beta-silicon nitride in P63/m, Cr incorporated on the Si sublattice, charge -1, spin 3/2, about Cs symmetry, nucleus: N with 2 Si at 1.70 Å and 1 Cr at 1.89 Å, 1.89 Å from the atom with the most spin; HSE; ¹⁴N principal hyperfine coupling constant (smallest in magnitude): -4.62 MHz; intermediate-magnitude principal value of the ¹⁴N hyperfine tensor: -4.91 MHz; principal ¹⁴N hyperfine coupling constant of largest magnitude: -5.62 MHz; core polarisation term of the ¹⁴N isotropic HFCC: 0.07 MHz